{"formula": "bare silicon (001) surface with a 2×1 reconstruction", "case": "band of the Si-H stretch of SiH3 bonded to C (the lower in wavenumber of 2 such; 2 modes per cell) at the reacting site after the step SiH4(g) → SiH3* + H* (at the two atoms of one dimer (bare Si and bare C)), 2.4 nm² per periodic cell", "xc": "PBEsol", "remark": "the product may have lower forms", "⟨d⟩ of the stretching bonds [Å]": 1.502}